We ran the study of a defect (r2SCAN+rVV10, along one configuration coordinate) on P on S's site in cinnabar (HgS) (space group P3221) and found that its defect's Huang-Rhys factor is 35.3 and its room-temperature width of the acceptor's emission band is 0.39 eV. When Tl at the Pb position in TiPb₃O₅ (space group P2₁, No. 4) is calculated with the study of a defect (r2SCAN, along one configuration coordinate), the defect's Huang-Rhys factor is 20.4 and the room-temperature width of the acceptor's emission band is 0.57 eV. When As at the Se position in YRbSe₂ (space group R3̄m, No. 166) is calculated with r2SCAN+rVV10, the defect's Huang-Rhys factor is 21.2 and the room-temperature width of the acceptor's emission band is 0.37 eV. We ran the study of a defect (r2SCAN, along one configuration coordinate) on Cd at the In position in indium monosulfide (space group Pnnm, No. 58) and found that its defect's Huang-Rhys factor is 18.5 and its room-temperature width of the acceptor's emission band is 0.38 eV. When Si at the P position in SnPOF₇ (space group Pbca, No. 61) is calculated with the study of a defect (r2SCAN+rVV10, along one configuration coordinate), the defect's Huang-Rhys factor is 56.7 and the room-temperature width of the acceptor's emission band is 1.003 eV. We ran the study of a defect (r2SCAN, along one configuration coordinate) on Hf at the Ta position in TaLi₅O₅ (space group C2/m, No. 12) and found that its defect's Huang-Rhys factor is 22.0 and its room-temperature width of the acceptor's emission band is 0.752 eV. We ran the study of a defect (r2SCAN, along one configuration coordinate) on N at the O position in lithia (space group Pnma, No. 62) and found that its defect's Huang-Rhys factor is 15.7 and its room-temperature width of the acceptor's emission band is 0.761 eV. When Be at the Al position in Al₁₇O₂₁N₃ (space group P1, No. 1) is calculated with the study of a defect (r2SCAN, along one configuration coordinate), the defect's Huang-Rhys factor is 21.2 and the room-temperature width of the acceptor's emission band is 0.82 eV. We ran the study of a defect (r2SCAN+rVV10, along one configuration coordinate) on Be at the Al position in Al₂CaBr₈ (space group C2/m, No. 12) and found that its defect's Huang-Rhys factor is 41.3 and its room-temperature width of the acceptor's emission band is 0.625 eV. When Sc on Hf's site in Hf3TiO8 (space group I-42m) is calculated with the study of a defect (r2SCAN, along one configuration coordinate), the defect's Huang-Rhys factor is 36.8 and the room-temperature width of the acceptor's emission band is 0.799 eV. We ran the study of a defect (r2SCAN, along one configuration coordinate) on Li on Zn's site in Zn2GaPN4 (space group I-4) and found that its defect's Huang-Rhys factor is 9.0 and its room-temperature width of the acceptor's emission band is 0.55 eV. We ran the study of a defect (r2SCAN, along one configuration coordinate) on N on O's site in GaGeO3 (space group P-31m) and found that its defect's Huang-Rhys factor is 18.1 and its room-temperature width of the acceptor's emission band is 0.597 eV. When C on N's site in N3S3F3 (space group R-3) is calculated with the study of a defect (r2SCAN+rVV10, along one configuration coordinate), the defect's Huang-Rhys factor is 12.4 and the room-temperature width of the acceptor's emission band is 0.608 eV. We ran the study of a defect (r2SCAN, along one configuration coordinate) on Na at the Ca position in layered perovskite calcium pyroniobate (space group P2₁, No. 4) and found that its defect's Huang-Rhys factor is 28.1 and its room-temperature width of the acceptor's emission band is 0.77 eV. When Pb at the Bi position in Bi₃LuO₆ (space group R3̄, No. 148) is calculated with the study of a defect (r2SCAN, along one configuration coordinate), the defect's Huang-Rhys factor is 18.0 and the room-temperature width of the acceptor's emission band is 0.587 eV. When Nb at the W position in cesium lanthanum double tungstate (space group P4/nnc, No. 126) is calculated with the study of a defect (r2SCAN, along one configuration coordinate), the defect's Huang-Rhys factor is 17.5 and the room-temperature width of the acceptor's emission band is 0.589 eV. When Zr at the Nb position in Nb₂Tl₅S₄Br₉ (space group Immm, No. 71) is calculated with the study of a defect (r2SCAN+rVV10, along one configuration coordinate), the defect's Huang-Rhys factor is 21.9 and the room-temperature width of the acceptor's emission band is 0.42 eV. When P at the S position in HgMg₃S₄ (space group P4̄3m, No. 215) is calculated with the study of a defect (r2SCAN, along one configuration coordinate), the defect's Huang-Rhys factor is 14.0 and the room-temperature width of the acceptor's emission band is 0.39 eV. When Si at the P position in AlInP₂ (space group P4̄m2, No. 115) is calculated with the study of a defect (r2SCAN, along one configuration coordinate), the defect's Huang-Rhys factor is 7.2 and the room-temperature width of the acceptor's emission band is 0.28 eV. When Be at the Al position in Al₇GaN₈ (space group Cm, No. 8) is calculated with the study of a defect (r2SCAN, along one configuration coordinate), the defect's Huang-Rhys factor is 17.0 and the room-temperature width of the acceptor's emission band is 0.678 eV. We ran the study of a defect (r2SCAN, along one configuration coordinate) on Ga at the Ge position in scheelite hafnium germanate and found that its defect's Huang-Rhys factor is 21.8 and its room-temperature width of the acceptor's emission band is 0.658 eV.